First-principles data

At the r2SCAN meta-GGA level, a defect pair of a C-for-O substitution and an interstitial H atom in polar orthorhombic hafnia (Pca2₁) (charge -1, at a 4-fold site of O, C1 symmetry, atom: the defect's C, with 1 H, 4 Hf and 3 O as neighbours) shows a maximum eigenvalue of the atom's 3×3 on-site Hessian block (all other atoms frozen) of 47.2 eV/Å², a second-largest eigenvalue of the single-atom Hessian (all other atoms frozen) of 23.1 eV/Å² and a minimum principal value of the onsite force-constant tensor Φii (all other atoms clamped) of 15.5 eV/Å².

At the r2SCAN meta-GGA level, a defect pair of an Al-for-Si substitution and a C-for-O substitution in alpha-quartz silicon dioxide (P3₂21) (charge +3, C1 symmetry, atom: the defect's C, with 1 O and 1 Si as neighbours) (remark: the structure may be metastable in r2SCAN) shows a maximum eigenvalue of the atom's 3×3 on-site Hessian block (all other atoms frozen) of 144.8 eV/Å², a second-largest eigenvalue of the single-atom Hessian (all other atoms frozen) of 5.56 eV/Å² and a minimum principal value of the onsite force-constant tensor Φii (all other atoms clamped) of 4.54 eV/Å².